When Ag3Pt4Zn (I4/mmm) is calculated with DFT (r2SCAN), the formation energy per atom is -0.1 eV per atom.

When Zr3Ir2PdAl3 (P-62m) is calculated with BLYP, the calculated band-gap energy is 0.0 eV.

When NaCl-type hafnium monocarbide is calculated with MS-B86bl, the density of states within about 0.4 eV of the Fermi energy is 0.136 states/eV per atom.

We ran SevenNet-0+D3(BJ) (machine-learned potential) on GeZrSnO6 (Cm) and found that its Debye characteristic temperature from elastic data is 425.3 K.